{"compound": "AlAs", "space_group": "F-43m", "system": "Cr migration by the interstitial mechanism, zinc-blende, charge +1, unpaired electrons: 5", "method": "r2SCAN meta-GGA", "energy barrier for three-dimensional migration [eV]": 0.73}
{"compound": "monoclinic hafnium oxide", "system": "H–Y complex (H_{i}–Y_{Hf})", "method": "HSE06 hybrid DFT", "remark": "the host may rearrange around Y_Hf(+1)", "E_bind (Fermi level at the host's own trapped hole's level, energy cost of separating the pair) [eV]": 0.06}
{"compound": "Ge0.875Pb0.125Se", "space_group": "Pnma, no. 62", "system": "disordered solid solution", "method": "r2SCAN+rVV10", "formation energy [eV atom⁻¹]": -0.26}
{"compound": "BaGeS3", "space_group": "P21/c", "system": "(001) surface, ending in BaS over S", "method": "r2SCAN+rVV10", "E_surf [J/m2]": 0.56}